| compound | symmetry | system | theory | total magnetization of the cell [μ_B] | largest atomic spin magnetic moment [μ_B] |
|---|---|---|---|---|---|
| AgH4WNS4 | I-4 | Se substituting for N, 1 in 4 | r²SCAN+rVV10 | 1 | 0.521 |